Computed values

At the r2SCAN meta-GGA level, a threefold-coordinated Si atom (Si_2O≡Si•) near the interface of Al-doped HfO₂/SiO₂ on Si(001) (0.5 Å into the Si from interface 4, the lower (001) face of Si against SiO2) (remark: one site in one model; shallow levels aren't counted) shows a most stable charge state over the full Si bandgap of 0.00 e. According to PBEsol on rescaled r2SCAN geometries, an isolated 0.19 nm thick (100) slab of Rh in Fm3̄m (1 atomic layer, 300 K, current along [001]) (remark: not checked against measurements) has a width-normalised Sharvin conductance GSh/W of 7.34 G₀/nm, a Sharvin conductance per unit area of 3.01 ×10¹⁵ S/m², a ratio of ballistic conductance per cross-sectional area to that of the bulk of 1.26, an electrical conductivity normalized to the bulk value for the same constant relaxation time of 1.12 and a majority-spin ballistic conductance fraction G_maj/(G_maj + G_min) of 33 %. According to LAK with a full core hole on r2SCAN geometries, an O atom (neighbours In at 2.06 Å (which has 5 O), In at 2.08 Å (6 O), In at 2.18 Å (5 O)) in amorphous In-Ga-Zn oxide (In:Ga:Zn = 10:1:1) (defect-free, quenched sample 3, 1 eV broadening, energy scale calibrated to ZnO's measured peak) (remark: not checked against measurements; a learned potential made the glass) has an O K-edge σ_abs at peak 1 of 4 of 0.92 Mb, a peak absorption cross section at the oxygen K edge (2nd peak out of 4) of 0.83 Mb, a maximum cross-section of the 3rd of 4 peaks in the O K-edge absorption spectrum of 0.42 Mb and an O K-edge XAS intensity at the top of peak 4 of 4 (as a cross section) of 0.41 Mb. At the CCSD(T)//ωB97X-D3(BJ) level, the gas-phase dissociative electron attachment e⁻ + NbMe3 → NbMe2 + CH3⁻ (remark: not checked against measurements) shows a thermodynamic threshold (T = 0 K) of 2.75 eV. According to transition-state theory on optB88-vdW//r2SCAN+rVV10, the reaction [C2F3O2]* + HfCl4 → Cl* + [C2F3O2]HfCl3* at a full inhibitor layer of CF3COOH (bound by CF3COOH → C2O2F3* + ½ H2; 6.1 per nm²) on bare Cu(111) (1.48 nm² cell, gas at 10 Pa) (remark: not checked against measurements; from a constrained structure, not a true saddle; the top may be a constrained point on the way into the layer; with estimated vibrations) has an Arrhenius activation energy Ea with the adsorbed state as initial state, T = 250 °C of 1.77 eV, a lg(k/s⁻¹) for the reaction starting from the adsorbed state, 250 °C of -4.0 and a log10 of the reaction probability at 250 °C of -16.8. According to PBEsol on HSE06 geometries, the complex formed by a substitutional C impurity and a substitutional Zn impurity in c-Si (charge 0, spin 1, about C3v symmetry, nucleus: Si with 4 Si at 2.35 to 2.37 Å, 2.35 Å from the atom with the most spin, mean of 6 alike) has a net unpaired spin inside the atomic Voronoi polyhedron of 0.041 electrons. According to r2SCAN+rVV10, tBuCOOH adsorbed on amorphous SiO2 with 4.1 F per nm² (coverage 0.69 per nm², intact) (remark: one small patch, and a learned potential made the glass; the surface is metastable, as it has a lower form) has a Bader charge on the adsorbate (net, positive for electron loss) of 0.02 e and a vacuum level shift ΔE_vac due to adsorption of -0.27 eV. At the scalar-relativistic Hartree-Fock level, a neutral Mo atom interacting with a neutral Tl atom in vacuum (lowest electronic state found, relative to the separate atoms) (remark: not checked against measurements; lacks spin-orbit coupling, which matters here) shows a potential energy of interaction with the atoms 1.1 Å apart of 187.9 eV, a potential energy of interaction with the atoms 1.2 Å apart of 126.1 eV, a potential energy of interaction with the atoms 1.3 Å apart of 86.91 eV, a potential energy of interaction with the atoms 1.4 Å apart of 60.73 eV, a potential energy of interaction with the atoms 1.5 Å apart of 42.20 eV and a potential energy of interaction with the atoms 1.6 Å apart of 29.52 eV. According to harmonic transition-state theory on r2SCAN+rVV10//rev-vdW-DF2, WI₂(a) → WI(a) + I(a) on the Si-terminated (112) face of the tetragonal polymorph of WSi₂ (remark: the same calculation in rev-vdW-DF2 missed its lab check on barriers) has a decadic logarithm of the forward rate coefficient in s⁻¹ at 200 °C of 8.4, a decadic logarithm of the forward rate coefficient in s⁻¹ at 300 °C of 9.1, a decadic logarithm of the forward rate coefficient in s⁻¹ at 400 °C of 9.6 and a log10 of the reverse rate constant in s⁻¹ at 300 °C, per site at unit coverages of 8.8. At the DD-r2SCAN level, a substitutional Ir impurity at the Si site in β-Si₃N₄ (in its lowest form at each charge) (remark: the spin is unsure; the supercell may bias an open shell's anisotropy; not checked against measurements) shows a min eig(Pij), elastic dipole tensor, q = -1, EF − E_VBM = 0 (positive for expansion) of 1.9 eV, a median eigenvalue of Pij for q = -1 and EF = Ev (positive = lattice expansion) of 19.5 eV and a maximum principal elastic dipole, charge -1, EF − E_VBM = 0 (positive for expansion) of 23.4 eV. At the r2SCAN-D4//ωB97X-D3(BJ) level, the gas-phase dissociative electron attachment e⁻ + Ta(iPr)Cl4 → TaCl4⁻ + iPr (remark: not checked against measurements; a ground state's spin is unsure) shows a thermodynamic threshold (T = 0 K) of 0.26 eV. At the ωB97M-V without VV10//ωB97X-D3(BJ) level, gaseous GaH3(py) (name: trihydrido(pyridine)gallium) (remark: not checked against measurements) shows a mean static electronic polarizability ⟨α⟩ of 14.7 Å3. At the r2SCAN+rVV10 level, polar orthorhombic (Pca21) ZrO₂ with Gd on 6.25% of the cation sites and compensating vacancies on 1.56% of the O sites ((001) film at -3% biaxial strain, one quasi-random Zr30Gd2O63 cell, single domain, axis 1 the long one and 3 along the polarization as counted from fluorite) (remark: not checked against measurements) shows a 31 component of the piezoelectric stress tensor e of 1.12 C/m², a 32 component of the piezoelectric stress tensor e of -2.16 C/m², a 15 component of the piezoelectric stress tensor e of 0.29 C/m² and a 24 component of the piezoelectric stress tensor e of 1.22 C/m². At the r2SCAN meta-GGA level, the gallium vacancy at the mixed (a+c) threading dislocation in GaN (gallium nitride) in P6₃mc (Burgers vector 1/3⟨11-23⟩, line along [0001], glide plane (1-100), lowest core structure found, one defect per 10.4 Å of line) (remark: this method missed its lab check in Si; the core shifts or is rebuilt, so it depends on the defects' spacing; may not be converged with the cell's size; the clean core glided as it trapped holes; a neighbour fills the vacancy at the core or in the bulk) shows a dislocation binding energy for a Fermi level 0.5 eV above the valence band maximum, positive if attractive of 5.96 eV and a dislocation binding energy for a Fermi level 1.99 eV above the valence band maximum, positive if attractive of 4.23 eV. According to r2SCAN+rVV10, an unsaturated Ge bond with Ge_2Si back-bonds near the SiO₂/Si₀.₂₅Ge₀.₇₅(001) interface, Si₀.₂₅Ge₀.₇₅ being strain-free (0.5 Å into the Si0.25Ge0.75 from interface 2, total charge 0, reaction: Ge• + H2 → Ge-H + H) (remark: one path at one site in one model; the released atom ends up bonded, not free; more than one step, with one saddle converged; the same calculation in HSE06 missed its lab check) has an energy of the transition state with respect to the neutral dangling bond plus free H₂ of 1.33 eV. At the ωB97M-V//ωB97X-D3(BJ) level, the electron-induced dipolar dissociation of gaseous ReO₃ into O⁻ and ReO₂⁺ (remark: not checked against measurements; a ground state's spin is unsure) shows a thermodynamic threshold (T = 0 K) of 14.24 eV. According to ωB97M-V/C-PCM//B3LYP-D4, aqueous In-As scission with H₃PO₄ as the etching species (InCl₂(H₂O)-AsH₂ cluster for InAs) (3 further explicit waters, etchant at 1 mol/L, a path on which the metal first binds the new group) (remark: this method missed its lab check; the metal has fewer neighbors than in many solids, so may react far more easily than its film; the metal may hold too few waters; ωB97M-V's barriers on metals are below measured ones) has an overall free-energy barrier ΔG‡ (25 °C, largest climb from the reactants or any earlier minimum) of 77.5 kJ/mol and a log10 of the per-bond transition state theory rate in s⁻¹ at 25 °C in 1 M etchant of -0.8. At the LAK on r2SCAN geometries level, an O atom (bonded to 2 In, 1 Ga and 1 Zn; 3.13 Å from the defect) at an O vacancy (charge +2; the missing O was bonded to 1 In and 2 Ga; nearest metals In at 1.8 Å, Ga at 2.1 Å, Ga at 2.9 Å, Zn at 3.2 Å and Ga at 3.3 Å) in amorphous InGaZnO_x (In/Ga/Zn molar ratio 1/2/1) (remark: such values missed their lab check; a learned potential made the glass) shows an oxygen-17 quadrupolar coupling C_Q of 2.09 MHz. At the r2SCAN meta-GGA level, a Zn atom (bonded to 4 O; 1.81 Å from the defect) at an O vacancy (charge +2; the missing O was bonded to 2 Ga and 2 Zn; nearest metals Zn at 1.8 Å, Zn at 2.5 Å, Ga at 2.5 Å, Ga at 2.6 Å and Zn at 3.5 Å) in underdense amorphous InGaZnO₄ of density 5.24 g/cm³ (remark: such values missed their lab check; a learned potential made the glass; includes a lasting rearrangement of the glass) shows an electric quadrupole interaction constant C_Q(⁶⁷Zn) of 23.1 MHz and an asymmetry ηQ of the quadrupole coupling tensor of 0.08. At the HSE06 on r2SCAN geometries level, an H on metal at interstitial H (charge -1) in amorphous InGaZnO_x (In/Ga/Zn molar ratio 5/1/3) (remark: such values missed their lab check, which had only other elements; a learned potential made the glass; some sites include a lasting rearrangement of the glass; most sites probably have a lower form) shows a ²H C_Q magnitude (mean of 16 sites) of 0.053 MHz, a magnitude of the ²H NQCC C_Q, lowest of 16 sites of 0.023 MHz, a highest absolute value of C_Q(²H) across 16 sites of 0.099 MHz, a ²H NQCC (C_Q) magnitude scatter (1σ, N = 16 sites) of 0.023 MHz, a size of the quadrupole coupling C_Q of ²H (mean over the 4 sites where it's bonded to 2 In) of 0.043 MHz and a size of the quadrupole coupling C_Q of ²H (mean over the 5 sites where it's bonded to 1 In and 1 Zn) of 0.061 MHz. According to r2SCAN+rVV10, MoCl5 adsorbed on Ta(110) (clean surface) (1.23 nm² cell) (remark: a lower, reacted state exists) has a d_min(Cl_molecule–Ta_surface) of 2.59 Å, a maximum relative elongation of the molecule's Mo–Cl bonds on adsorption of 16 % and a net Bader charge on the adsorbed molecule of -2.70 e. According to r2SCAN meta-GGA, Ti at the coincidence boundary between Ru (0001) and WC-prototype TaN (0001) terminated by Ta (one solute atom per 1.01 nm², matched at 16:13 surface cells, rotated by 13.9°, TaN strained by 2.2% and 2.2%) (remark: not checked against measurements; an idealized interface, with no sites tried inside the TaN) has a minimum segregation energy over all sites, relative to a substitutional site in bulk Ru (negative if bound) of -0.21 eV. According to LC-ωPBE-D3(BJ)/SMD//B3LYP-D4, aqueous Si-O scission with HF as the etching species (Si(OH)₃-OSi(OH)₃ cluster for SiO₂) (3 further explicit waters, etchant at 1 mol/L, associative path) (remark: this method missed its lab check; the change with temperature is unreliable) has a log10 of the per-bond transition state theory rate in s⁻¹ at 80 °C in 1 M etchant of 2.3. At the r2SCAN + T-matrix and Boltzmann transport level, a substitutional Sb impurity at the Al site in corundum (Al₂O₃) (charge +2, no free-carrier scattering, 1e20 defects/cm³, 300 K, relaxation-time approximation) (remark: this method missed its lab check on dopants that give free carriers; the defect's scattering is probably a little low) shows a ν at 50% cumulative κL of 3.9 THz and a phonon MFP at 50% thermal conductivity accumulation of 45 nm.